Calculated properties

Calculations on Mg-substituted wurtzite ZnO (50% cation-site substitution) (stress-free, Zn24Mg24O48 SQS supercell, one configuration) with LDA (remark: not checked against measurements) yield a κ⊥ (static, perpendicular to c, fixed strain) of 6.93 and a static k value along c at fixed strain of 7.97.
Calculations on wurtzite GaN with Ca on 12.5% of the cation sites and Si on 12.5% of the cation sites (stress-free, one quasi-random Ga36Ca6Si6N48 cell) with HSE06 (remark: not checked against measurements) yield a κ⊥ (static, perpendicular to c, fixed strain) of 10.19 and a static k value along c at fixed strain of 10.84.
Calculations on wurtzite AlN with Lu on 50% of the cation sites (stress-free, one quasi-random Al24Lu24N48 cell) with r²SCAN yield a κ⊥ (static, perpendicular to c, fixed strain) of 10.32 and a static k value along c at fixed strain of 13.89.
Calculations on In-substituted wurtzite AlN (16.7% cation-site substitution) (film orientation (0001), +3% biaxial strain, Al40In8N48 simulation cell, one quasi-random structure) with LDA (remark: not checked against measurements) yield a κ⊥ (static, perpendicular to c, fixed strain) of 9.36 and a static k value along c at fixed strain of 10.89.